DFT results

Crystal & Space group & System & Method & Remark & Result \\
\hline
amorphous ternary oxide containing indium and gallium in a mole ratio of 2 to 1 & - & O atom (neighbours Ga at 1.81 Å (which has 4 O), In at 2.05 Å (6 O), In at 2.08 Å (6 O); 3.52 Å from the defect) at an O vacancy (charge +2; the missing O was bonded to 2 In and 1 Ga; nearest metals Ga at 1.9 Å, In at 2.5 Å, In at 2.8 Å, In at 3.2 Å and In at 3.6 Å) & LAK ΔSCF on r2SCAN geometries & not checked against measurements; a learned potential made the glass; includes a lasting rearrangement of the glass; without the cell's charged background, about 0.2 eV higher per unit of positive charge & core-level O 1s binding-energy shift (relative to its element's mean in the defect-free film) -0.32 eV \\
4H-SiC & P63mc & interstitial Rh, 4H polytype, charge +2, spin 1/2, about Cs symmetry, nucleus: Si with 4 C at 1.87 to 1.90 Å, 4.02 Å from the atom with the most spin, mean of 2 alike & HSE06 & the isotropic part lacks core polarization & isotropic ²⁹Si hyperfine coupling a -11.5 MHz; axial ²⁹Si hyperfine coupling b (A∥ = a + 2b) -1.49 MHz \\
hydroxylated m-HfO$_{2}$(-111) (2.3 terminal OH and 2.3 μ-OH per nm²) & - & band of the skeletal bend at CH bonded to two C (mixed with the C-C stretch of CH bonded to two C; C-N stretch of NH bonded to C and Hf; the highest in wavenumber of 3 such; one mode per cell) at the reacting site after the step OH* + aniline → NHPh* + H2O, 1.3 nm² cell & r2SCAN+rVV10 & such values missed their lab check in r2SCAN+rVV10; the product may have lower forms & harmonic wavenumber 850 cm-1 \\
amorphous ternary oxide containing indium and gallium in a mole ratio of 3 to 1 & - & O atom (neighbours Ga at 1.93 Å (which has 4 O), In at 2.14 Å (4 O), Ga at 2.22 Å (5 O), In at 2.24 Å (5 O)), defect-free, quenched sample 7 & LAK ΔSCF on r2SCAN geometries & not checked against measurements; a learned potential made the glass & core-level O 1s binding-energy shift (relative to its element's mean in the defect-free film) 0.51 eV \\
monoclinic indium gallium zinc oxide & P2/m & Hf on the In site next to Zn on the Ga site, Ga and Zn ordered in rows, charge +1, spin 1/2, on the In site with 6 O at a mean 2.19 Å, about Cs symmetry, nucleus: Zn with 4 O at 1.96 to 1.99 Å, part of the defect, 2.64 Å from the atom with the most spin & HSE06 & the isotropic part lacks core polarization & principal ⁶⁷Zn hyperfine value (smallest in size) -9.79 MHz; principal ⁶⁷Zn hyperfine value (middle in size) -13.1 MHz; principal ⁶⁷Zn hyperfine value (largest in size) -13.4 MHz \\
Si$_{2}$H$_{6}$* → 2 SiH$_{3}$* at the Co/Si-terminated CoSi(100) surface covered beforehand by 3.4 CH$_{2}$CHCH$_{2}$ per square nanometre & - & 1.17 nm² cell & optB88-vdW//rev-vdW-DF2 & the same calculation in rev-vdW-DF2 missed its lab check on clean surfaces' barriers; the layer rearranges into a higher form than its reference, and a lower one may exist; only an estimate, as no saddle converged & reverse activation barrier from the separately adsorbed products 0.91 eV; energy of the transition state relative to the gas-phase reactant -0.55 eV; energy of the transition state less that on the clean surface, both relative to the gas 1.02 eV \\
wurtzite aluminium nitride & - & As on the N site, net spin 2 μB at charge +2 and 1 μB at charge +1 & r2SCAN & the spin is unsure & mass-weighted displacement ΔQ between the charge states (+2/+1) 1.51 amu^½ Å; largest displacement of an atom between the charge states (+2/+1) 0.14 Å \\
HF attack on a Si(OH)$_{2}$F-OSi(OH)$_{3}$ cluster representing SiO$_{2}$ with Si–O bond rupture in aqueous medium & - & 2 further explicit waters, etchant at 1 mol/L, an alternative to the lowest path found, associative path & PBE0-D3(BJ)/SMD//B3LYP-D4 & this method missed its lab check & Gibbs energy barrier at 25 °C (largest rise from the reactants or any minimum reached first) 42.8 kJ/mol \\
amorphous phase of In$_{2}$O$_{3}$ & - & reaction In-O + NH3 → In-NH2 + H-O of one molecule with one In-O bond, at one 2.21 Å bond picked for a low transition state, with the attacked In bonded to 5 O, and the leaving O to 4 In at angles of 86°, 94° and 146° to the bond & r2SCAN+rVV10 & barely checked against measurements; a learned potential made the glass; other bonds change too; probably about 0.2 eV too low, to judge by coupled cluster on molecules; the search is unsure in glasses with a metal; counted from a lower form of the glass & transition-state energy (relative to the free gas and the empty glass) 0.70 eV \\
hafnium zirconate & Pc & W on the Hf site next to H in an interstitial position, net spin 0 μB at charge +3 and 1 μB at charge +2 & HSE06 & the pair isn't bound at some charges & transition level above valence band (+3/+2) 2.91 eV; transition level below conduction band (+3/+2) 2.71 eV \\
interstitial H near the interfaces of HfO$_{2}$ over SiO$_{2}$ on Si(110) & - & 1.2 Å into the Si from interface 1, the upper (110) face of Si against SiO2, bonded to 1 O at charge +1, bonded to 1 Si at charge -1 & HSE06 & one site in one model; a metastable level; its depth differs with its charge; this method missed its lab check & transition level above valence band of Si (0/-1) 0.77 eV; transition level below conduction band of Si (0/-1) 0.35 eV; transition level above valence band of amorphous SiO2 (0/-1) 4.31 eV; transition level below conduction band of amorphous SiO2 (0/-1) 3.16 eV; transition level above valence band of amorphous HfO2 (0/-1) 3.63 eV; transition level below conduction band of amorphous HfO2 (0/-1) 1.92 eV \\
cristobalite-like germanium(IV) selenide & I-42d & Ru on the Ge site & r2SCAN+rVV10 & - & distance from the Ru atom to its nearest neighbour, Se (charge -3) 2.34 Å; displacement of the Ru atom from the lattice site (charge -3) 0.58 Å \\